First-principles data

We ran HSE06 ΔSCF on r²SCAN+rVV10 geometries on an N atom (bonded to 2 H and C, and to Si of the surface; donating an H bond to N) of intact adsorbed aniline on non-crystalline Si$_3$N$_4$ with 4.3 F and 4.3 NH terminations per nm² (coverage 0.86 per nm²) (remark: not checked against measurements; one small patch, and a learned potential made the glass; the surface is metastable, as it has a lower form) and found that its core-level N 1s binding-energy shift (relative to N bonded to 2 H and C in gaseous aniline) is 0.34 eV.